DFT results

When the point defect V_Zr⁰ in TiZr₂S₆ in P-3m1, no. 164 (36-atom supercell, referenced to the pure elements) is calculated with r2SCAN+D3(BJ), the defect formation enthalpy ΔH_f is 10.1 eV.
When the point defect V_Ga⁰ (site 2 of 4) in Ga₂TeSe in P-1, no. 2 (32-atom supercell, referenced to the pure elements) is calculated with rVV10 (remark: doubtful), the defect formation enthalpy ΔH_f is 1.7 eV.
When the point defect Bi_Cu⁰ in Y₂CuGeBi in P6₃/mmc, no. 194 (30-atom supercell, referenced to the pure elements) is calculated with GGA-PBEsol, the defect formation enthalpy ΔH_f is 1.9 eV.
When the point defect V_Rb⁰ in RbCsS₂ in Imm2, no. 44 (32-atom supercell, referenced to the pure elements) is calculated with GGA-PBEsol, the defect formation enthalpy ΔH_f is 2.5 eV.
We ran MACE-MPA-0 (machine-learned potential) on the point defect v_Se⁰ (site 4 of 4) in a sheet of V₃WSe₈ (36-atom supercell, referenced to the pure elements) and found that its defect formation enthalpy ΔH_f is 1.5 eV.
When a neutral Al vacancy (site 1 of 2) in BaPtAl2 in R3m (32-atom cell, from the pure elements) is calculated with SevenNet-l3i5 (machine-learned potential), the defect formation enthalpy ΔH_f is 1.2 eV.
We ran LDA on the point defect P_N⁰ in In₄NP₃ in Pmm2, no. 25 (32-atom supercell, referenced to the pure elements) (remark: doubtful: it includes the strain energy of another functional's geometry) and found that its defect formation enthalpy ΔH_f is -0.8 eV.
When the point defect Hᵢ⁰ in Zn₂Hg₂Se₃Te in P-4m2, no. 115 (32-atom supercell, referenced to the pure elements) is calculated with r²SCAN, the defect formation enthalpy ΔH_f is 1.5 eV.
When the point defect V_C⁰ in Si₇C₂Ge₅ in C2, no. 5 (56-atom supercell, referenced to the pure elements) is calculated with LDA (remark: doubtful: it includes the strain energy of another functional's geometry), the defect formation enthalpy ΔH_f is 1.7 eV.
When a neutral Mo vacancy in W2Mo in Cmmm (24-atom cell, W-rich) is calculated with r2SCAN-L (remark: doubtful: it includes the strain energy of another functional's geometry), the defect formation enthalpy ΔH_f is 3.4 eV.
When a neutral Sc vacancy in Y5ScAl4 in P4/mmm (40-atom cell, from the pure elements) is calculated with HSE (remark: doubtful: it includes the strain energy of another functional's geometry), the defect formation enthalpy ΔH_f is 1.6 eV.
We ran r²SCAN on the point defect P_In⁰ (next to 3 P and 1 Sb) in GaIn₂PSb₂ in P3m1, no. 156 (24-atom supercell, referenced to the pure elements) and found that its defect formation enthalpy ΔH_f is 2.6 eV.
When the point defect V_Ru⁰ (next to 4 Al, 1 Nb and 3 Ti) in Al₃Ru₆NbTi₂ in C2/m, no. 12 (24-atom supercell, referenced to the pure elements) is calculated with GGA-PBEsol, the defect formation enthalpy ΔH_f is 2.5 eV.
We ran r²SCAN on the point defect V_In⁰ (site 1 of 2) in AlGa₂In₃Sb₆ in P2, no. 3 (24-atom supercell, referenced to the pure elements) and found that its defect formation enthalpy ΔH_f is 2.7 eV.
We ran HSE on the point defect V_Cd⁰ (site 2 of 4) in Hg₃Cd₄MgS₈ in P3m1, no. 156 (48-atom supercell, referenced to the pure elements) (remark: doubtful: it includes the strain energy of another functional's geometry) and found that its defect formation enthalpy ΔH_f is 5.0 eV.
When the point defect V_Cu⁰ (4-fold site) in Cu₃AgLa₂As₄ in P-4m2, no. 115 (30-atom supercell, referenced to the pure elements) is calculated with MACE-MPA-0 (machine-learned potential), the defect formation enthalpy ΔH_f is -0.1 eV.
When the point defect V_P⁰ in zinc-blende InP (32-atom supercell, In-rich conditions) is calculated with GGA-PBEsol, the defect formation enthalpy ΔH_f is 2.3 eV.
We ran GGA-PBEsol on the point defect Coᵢ⁰ in CoCaOS in Cmc2₁, no. 36 (32-atom supercell, referenced to the pure elements) and found that its defect formation enthalpy ΔH_f is 1.8 eV.
We ran PET-OMat-S (machine-learned potential) on the point defect Nᵢ⁰ in hexagonal Ni₃N (24-atom supercell, N-rich conditions) and found that its defect formation enthalpy ΔH_f is 1.6 eV.
When the point defect Biᵢ⁰ in BiZr in P4/nmm, no. 129 (32-atom supercell, Zr-rich conditions) is calculated with GGA-PBEsol, the defect formation enthalpy ΔH_f is 5.9 eV.
When the point defect V_Ir⁰ (8-fold site) in Al₄NiIr₂Ru in P4mm, no. 99 (32-atom supercell, referenced to the pure elements) is calculated with PET-OMat-S (machine-learned potential), the defect formation enthalpy ΔH_f is 2.1 eV.
We ran GGA-PBEsol on the point defect Ga_Zn⁰ (4-fold site) in Ga₄Zn₃Ca₂Si in P-4m2, no. 115 (30-atom supercell, referenced to the pure elements) and found that its defect formation enthalpy ΔH_f is 0.1 eV.
We ran mBEEF on the point defect V_Sc⁰ (next to 7 Al, 1 In and 6 Sc) in Al₅InSc₆ in Immm, no. 71 (24-atom supercell, referenced to the pure elements) (remark: doubtful: it includes the strain energy of another functional's geometry) and found that its defect formation enthalpy ΔH_f is 0.9 eV.
When the point defect V_Sb⁰ in Ba₅Sb₃ in P6₃/mcm, no. 193 (32-atom supercell, Sb-rich conditions) is calculated with MACE-MPA-0 (machine-learned potential), the defect formation enthalpy ΔH_f is 3.3 eV.